First-principles data

Calculations on ZnCo$_{4}$FeSi$_{2}$ (#123) with r²SCAN yield a shear modulus of 109 GPa and a Young's modulus of 283 GPa. With r²SCAN, we obtain for PdAsSe (#198) a shear modulus of 40 GPa and a Young's modulus of 105 GPa. With r²SCAN, we obtain for CdDyCsSe$_{3}$ (#63) a shear modulus of 16 GPa and a Young's modulus of 40 GPa. Calculations on Co$_{2}$UB$_{2}$ (#139) with r²SCAN yield a shear modulus of 123 GPa and a Young's modulus of 289 GPa. With r²SCAN, we obtain for farringtonite Mg$_{3}$P$_{2}$O$_{8}$ (#14) a shear modulus of 46 GPa and a Young's modulus of 116 GPa. Calculations on In$_{3}$Cu$_{2}$Mn$_{2}$ (#62) with r²SCAN yield a shear modulus of 35 GPa and a Young's modulus of 90 GPa. Calculations on BaMoO3 (P4/mmm) with r2SCAN+U yield a shear modulus of 97 GPa and a Young's modulus of 244 GPa. When BaMoO3 (cubic perovskite, Pm-3m) is measured, the shear modulus is 94 GPa. Calculations on Ni$_{3}$Bi$_{3}$O$_{11}$ (#201) with r²SCAN yield a shear modulus of 81 GPa and a Young's modulus of 212 GPa.